Computed values

With LDA+U, we obtain for BaCdCu2O4 (Cmmm, orthorhombic) (remark: doubtful: it includes the strain energy of another functional's geometry) an energy of mixing from BaCu3O4 and BaCd3O4 in the Cmmm structure of 61.16 meV/atom.